clean Si(001)-2×1, band of the torsion of SiH2 bonded to Si (mixed with the motion of the slab's own bonds; the lower in wavenumber of 2 such; one mode per cell) at the reacting site after the step Si2H6(g) → Si2H5* + H* (at the two atoms of one dimer (bare Si and bare Ge)), 2.4 nm² cell by PBEsol (remark: not checked against measurements; the product may have lower forms; less sure, as it couples to atoms that were held; rough, from few k-points) → infrared intensity per cell, sum of the two in-plane polarizations 25 km/mol
β-Si3N4(0001) with 6.0 Si-H and 6.0 NH per nm², band of the N-H stretch of NH bonded to two Si (9 modes per cell), cell area 1.5 nm² by r²SCAN+rVV10 (remark: not checked against measurements) → infrared intensity per cell for polarization perpendicular to the surface 49 km/mol